Calculations on an isolated neutral Fe–Sr atom pair (lowest electronic state found, relative to the separate atoms) with scalar-relativistic MP2 (remark: not checked against measurements; less sure, as one determinant describes the pair poorly) yield a pair interaction energy at an interatomic distance of 0.6 Å of 906.7 eV, a pair interaction energy at an interatomic distance of 0.7 Å of 529.2 eV and a pair interaction energy at an interatomic distance of 2 Å of 0.759 eV.
Calculations on an isolated neutral As–Hg atom pair (lowest electronic state found, relative to the separate atoms) with scalar-relativistic Hartree-Fock (remark: not checked against measurements) yield a pair interaction energy at an interatomic distance of 0.8 Å of 575.6 eV, a pair interaction energy at an interatomic distance of 0.9 Å of 357.8 eV, a pair interaction energy at an interatomic distance of 1 Å of 224.7 eV, a pair interaction energy at an interatomic distance of 1.1 Å of 141.7 eV, a pair interaction energy at an interatomic distance of 1.2 Å of 90.41 eV and a pair interaction energy at an interatomic distance of 1.3 Å of 58.59 eV.